Calculated properties

## cubic gallium monoarsenide (No. 216), Ga-site Fe at the 90° As-core Shockley partial, Burgers vector 1/6⟨112⟩, line along ⟨110⟩, glide plane (111), core structure: glide set, with the double-period reconstruction, one defect per 16.0 Å of line
DFT-r2SCAN results
remark: this method missed its lab check in Si; includes the potential of a charged line, which depends on the cell
binding energy to the dislocation (positive if they attract, Fermi level 0.2 eV above the valence band): 0.46 eV
binding energy to the dislocation (positive if they attract, Fermi level 0.82 eV above the valence band): 0.75 eV

## cubic germanium (No. 227), Sn dopant at an Ge lattice site, 1/2⟨110⟩{001} Lomer edge dislocation,, Burgers vector 1/2⟨110⟩, line along ⟨110⟩, glide plane (001), core structure: 5/7 ring, one defect per 16.1 Å of line
HSE06 on r2SCAN geometries results
remark: the same calculation in r2SCAN missed its lab check in Si; an electronic state is unsure; the crystal between the cell's cores is strongly sheared
binding energy to the dislocation (positive if they attract, charge 0): 0.67 eV

## cubic wolfram (No. 229), substitutional Bi on the W site at the 1/2⟨111⟩ 71° mixed dislocation, slip vector 1/2⟨111⟩ on (110), line sense along ⟨111⟩, one defect per 8.2 Å of dislocation length
DFT-PBEsol results
remark: the same calculation in r2SCAN missed its lab check
binding energy to the dislocation (positive if they attract): 2.04 eV

## Mo (Im-3m), Zr on Mo's site at the 1/2⟨111⟩ screw dislocation, Burgers vector 1/2⟨111⟩, line along ⟨111⟩, one defect per 8.1 Å of line
RPBE on PBEsol geometries results
remark: the same calculation in r2SCAN missed its lab check in other metals
binding energy to the dislocation (positive if they attract): 0.15 eV

## GaP (F-43m), Sn on Ga's site at the Ga core of the Lomer edge dislocation, Burgers vector 1/2⟨110⟩, line along ⟨110⟩, glide plane (001), core structure: 5/7 ring, one defect per 15.4 Å of line
DFT-r2SCAN results
remark: this method missed its lab check in Si; includes the potential of a charged line, which depends on the cell; the crystal between the cell's cores is strongly sheared
binding energy to the dislocation (positive if they attract, charge +1): 0.93 eV

## cubic elemental silicon (No. 227), substitutional B on the Si site at the 30° Shockley partial dislocation, Burgers vector 1/6⟨112⟩, line along ⟨110⟩, glide plane (111), core structure: glide set, with its core atoms paired along the line, one defect per 15.4 Å of line
DFT-r2SCAN results
remark: this method missed its lab check
binding energy to the dislocation (positive if they attract, charge -1): 0.25 eV

## hexagonal elemental ruthenium (No. 194), phosphorus solute on a ruthenium site at an edge ⟨a⟩ dislocation on the basal plane, dislocation with 1/3⟨11-20⟩ Burgers vector on the (0001) slip plane, line parallel to ⟨1-100⟩, supercell length 9.3 Å per defect along the line
r2SCAN on PBEsol geometries results
remark: this method missed its lab check in other metals
binding energy to the dislocation (positive if they attract): 2.28 eV

## cubic iridium (No. 225), Bi solute substituting for Ir at the edge dislocation with Burgers vector 1/2⟨110⟩, slip vector 1/2⟨110⟩ on (111), line sense along ⟨112⟩, one defect per 9.4 Å of dislocation length
DFT-PBEsol results
remark: the same calculation in r2SCAN missed its lab check in other metals
binding energy to the dislocation (positive if they attract): 2.50 eV

## cubic aluminium (No. 225), P solute substituting for Al at the edge dislocation with Burgers vector 1/2⟨110⟩, slip vector 1/2⟨110⟩ on (111), line sense along ⟨112⟩, one defect per 9.8 Å of dislocation length
r2SCAN on PBEsol geometries results
remark: this method missed its lab check
binding energy to the dislocation (positive if they attract): 0.43 eV

## cubic elemental rhodium (No. 225), Ti_Rh at the 60° 1/2⟨110⟩ dislocation, slip vector 1/2⟨110⟩ on (111), line sense along ⟨110⟩, one defect per 8.0 Å of dislocation length
r2SCAN on PBEsol geometries results
remark: this method missed its lab check in other metals
binding energy to the dislocation (positive if they attract): 0.29 eV

## hexagonal carborundum (No. 186), In substituting for Si at the C-core basal-plane 90° Shockley partial, 4H polytype, Burgers vector 1/3⟨1-100⟩, line along ⟨11-20⟩, glide plane (0001), core structure: glide set, with the double-period reconstruction, one defect per 12.3 Å of line
HSE06 on r2SCAN geometries results
remark: the same calculation in r2SCAN missed its lab check in Si
binding energy to the dislocation (positive if they attract, charge -1): 1.14 eV
binding energy to the dislocation (positive if they attract, charge 0): 1.47 eV

## cubic copper (No. 225), Al_Cu at the 60° 1/2⟨110⟩ dislocation, slip vector 1/2⟨110⟩ on (111), line sense along ⟨110⟩, one defect per 7.6 Å of dislocation length
RPBE on PBEsol geometries results
remark: the same calculation in r2SCAN missed its lab check
binding energy to the dislocation (positive if they attract): 0.04 eV

## cubic indium monophosphide (No. 216), indium vacancy at the full screw dislocation, Burgers vector 1/2⟨110⟩, line along ⟨110⟩, core structure: glide set, reconstructed with a double period, one defect per 16.7 Å of line
DFT-r2SCAN results
remark: this method missed its lab check in Si; a neighbour fills the vacancy at the core or in the bulk
binding energy to the dislocation (positive if they attract, charge +1): 1.55 eV
binding energy to the dislocation (positive if they attract, charge 0): 1.53 eV

## hexagonal titanium (No. 194), Si_Ti at an edge ⟨a⟩ dislocation with a prismatic glide plane, slip vector 1/3⟨11-20⟩, slip plane (1-100), dislocation line parallel to [0001], linear defect density 1 per 9.2 Å
RPBE on PBEsol geometries results
remark: the same calculation in r2SCAN missed its lab check in other metals
binding energy to the dislocation (positive if they attract): 0.51 eV

## hexagonal gallium mononitride (No. 186), Mg interstitial at an a-type TED, Burgers vector 1/3⟨11-20⟩, line along [0001], glide plane (1-100), core structure: 5/7 ring, one defect per 10.4 Å of line
HSE06 on r2SCAN geometries results
remark: the same calculation in r2SCAN missed its lab check in Si; the core shifts or is rebuilt, so it depends on the defects' spacing
binding energy to the dislocation (positive if they attract, Fermi level 51% of the way up the gap, charge 0 at the core and +2 in the bulk): 4.07 eV
binding energy to the dislocation (positive if they attract, charge +2): 3.46 eV

## Fe (Im-3m), interstitial N at the 1/2⟨111⟩ edge dislocation, Burgers vector 1/2⟨111⟩, line along ⟨112⟩, glide plane (110), one defect per 7.0 Å of line
r2SCAN on RPBE geometries results
remark: this method missed its lab check; relaxed with another moment than this method's; functionals differ widely in iron; may be wrong, to judge by measurements
binding energy to the dislocation (positive if they attract): 0.46 eV